DFT results

DFT-r2SCAN run on Ba2Ag2CoO2Se2 in I4/mmm, (100) surface, 4.0 Å film finished: largest local spin magnetic moment μ_spin = 2.468 μB
DFT-PBEsol run on Ba2Sc2O5 in C2/c, H substituting for O (site 2 of 4), 1 in 20 finished: largest local spin magnetic moment μ_spin = 0.038 μB
r2SCAN+rVV10 run on MoGaO3 in C2/c (remark: not the ground state) finished: largest local spin magnetic moment μ_spin = 1.977 μB
RS-DDH run on Bi3TaO7 in C222_1, W_Ta, substituted fraction x = 1/4 (remark: doubtful: differences from other cells or methods may come from unequal k-meshes, smearings or other settings) finished: largest local spin magnetic moment μ_spin = 0.432 μB
HISS run on Sr3VN3 in Cmcm, neutral Va_N (site 1 of 2), 28-atom simulation cell (remark: doubtful: differences from other cells or methods may come from unequal k-meshes, smearings or other settings) finished: largest local spin magnetic moment μ_spin = 1.170 μB
DFT (LDA) run on MnCr2O8, sheet finished: largest local spin magnetic moment μ_spin = 2.664 μB
r2SCAN+rVV10 run on Rh2O3(II)-type ferric oxide in Pbcn finished: largest local spin magnetic moment μ_spin = 4.075 μB; vs experiment: Fe2O3 (α, corundum, R-3c): ordered moment = 5 μB (for Fe, approximate, neutron diffraction)
DFT-HSE06 run on KGdTe4 (1 0 0) in P4/nbm, 6.7 Å thin film finished: largest local spin magnetic moment μ_spin = 7.095 μB
HSE03 run on rutile VO2 in P42/mnm finished: largest local spin magnetic moment μ_spin = 1.038 μB
DFT-HSE06 run on brucite-type H2CoO2, ultrathin sheet, layer number N = 1 finished: largest local spin magnetic moment μ_spin = 2.722 μB
optB88-vdW run on Y6Mn2Al2PS13 in P1 (remark: not the ground state) finished: largest local spin magnetic moment μ_spin = 4.042 μB
DFT-r2SCAN run on PrCrO4 in I41/amd, (100) surface, 3.6 Å film finished: largest local spin magnetic moment μ_spin = 1.852 μB